| crystal | space group | system | theory | remark | result |
|---|---|---|---|---|---|
| LiCu₃ | #139 | (100) slab, 7.3 Å thick film | DFT (PBE) | - | work function 3.8 eV |
| TiSnO₄ | #119 | (100) slab, 5.8 Å thick film | AM05 | - | ionization energy 6.3 eV |
| In5GaP6 | P3m1 | neutral Ga interstitial, 36-atom cell, from the pure elements | DFT (PBE) | - | formation energy 2.2 eV |
| ordered Hf₀.₈Ti₀.₂S₂ | #12 | two-dimensional structure, 2 monolayers | PBE+D3(BJ) | - | ionization energy 6.2 eV |
| Pb₃SeTe₂ | #164 | (112̄0) slab, 4.6 Å thick film | DFT (PBE) | - | electron affinity 3.5 eV |
| Al₃P₂As | #44 | point defect Ga_Al (next to 1 As and 3 P), 1-in-15 replacement | DFT-LDA | - | lattice constant a 3.893 Å; lattice constant b 11.68 Å; lattice constant c 5.506 Å; mean distance from the doped site to its 4 nearest neighbours 2.374 Å; change in volume per atom -0.138 % |
| CsI | - | (001) film, about 8 Å thick, with Rb for the outermost Cs | HSE03 | - | computed band gap 4.6 eV |
| FeSe | P4/nmm | sheet, 3 layers | DFT-LDA | doubtful | cleavage energy 0.4 J/m² |